Computed values

1. monoclinic HfO2 (space group P21/c), Ni on Hf's site, charge 0, spin 1, about C1 symmetry, nucleus: Hf with 7 O at 2.04 to 2.25 Å, 3.82 Å from the atom with the most spin: r2SCAN on HSE06 geometries (remark: hardly checked against measurements for such a metal; the ground state is unsure; the isotropic part lacks core polarization) isotropic hyperfine coupling constant of ¹⁷⁷Hf -8.29 MHz, b(¹⁷⁷Hf) in A∥ = a + 2b -0.30 MHz
2. rearranged OH-bearing amorphous InGaZnO4 surface at an adsorbed HCl coverage of 5.2 nm⁻², removal of one surface atom as ZnCl2(g), lateral cell area of 1.16 nm²: r2SCAN+rVV10 (remark: not checked against measurements; a rebuilt layer, which a real surface needn't reach; an upper bound; one patch of a glass that a learned potential made) removal energy of the most easily removed site found, with surface species providing any ligands 2.76 eV
3. amorphous Ga2O3, Ga atom (bonded to 5 O; 2.05 Å from the defect) at an O vacancy (charge 0; the missing O was bonded to 3 Ga; nearest metals Ga at 1.5 Å, Ga at 1.7 Å, Ga at 2.0 Å, Ga at 2.8 Å and Ga at 3.1 Å): r2SCAN (remark: such values missed their lab check; a learned potential made the glass) gallium-71 quadrupolar coupling C_Q 6.7 MHz, electric field gradient asymmetry parameter 0.60
4. bare TiN(100), reaction [C2H5O]* + Mo(PhEt)2 → [C2H5O]Mo(PhEt)* + PhEt (Mo(PhEt)2 = bis(ethylbenzene)molybdenum) at a full inhibitor layer of ethanol (bound by EtOH → C2H5O* + ½ H2; 6.7 per nm²), less one molecule per cell,, 1.78 nm² cell: rev-vdW-DF2//r2SCAN+rVV10 (remark: not checked against measurements; the separated products may be too high) energy of the separated products relative to the separated reactants 1.66 eV
5. single Rh atom adsorbed on Ir(100): transition-state theory on PBEsol with r2SCAN+rVV10's prefactor (remark: the same calculation in r2SCAN+rVV10 missed its lab check on barriers) Γ_hop per path in the easiest direction at 25 °C 1e-06 s⁻¹, Γ_hop per path in the easiest direction at 100 °C 0.0052 s⁻¹, Γ_hop per path in the easiest direction at 250 °C 88 s⁻¹, Γ_hop per path in the easiest direction at 400 °C 19000 s⁻¹
6. P6_3mc ZnO with a substitutional Ga_Zn concentration of 8.8×10²⁰ cm⁻³ (2.08% of Zn sites), periodic charge-neutral doping, pristine r2SCAN lattice constants, SOC not included: HSE06 on r2SCAN geometries (remark: not checked against measurements) root-mean-square matrix element for electron scattering by dopants, multiplied by the cell volume, at wavevector transfer 0.60 Å⁻¹ and 1.05 eV from the band edge 52 eV Å³
7. amorphous In-Ga-Zn oxide (In:Ga:Zn = 3:2:1), In atom (bonded to 5 O; 2.34 Å from the defect) at an O vacancy (charge +2; the missing O was bonded to 2 In and 1 Zn; nearest metals In at 2.3 Å, In at 2.6 Å, Zn at 2.8 Å, Ga at 2.9 Å and Ga at 3.4 Å): HSE06 on r2SCAN geometries (remark: such values missed their lab check, which had only other elements; a learned potential made the glass) indium-115 quadrupolar coupling C_Q 224 MHz
8. SrRh6As4 (space group No. 187), r²SCAN geometry: r2SCAN with spin–orbit coupling average carrier speed at the Fermi level 3.51 ×10⁵ m/s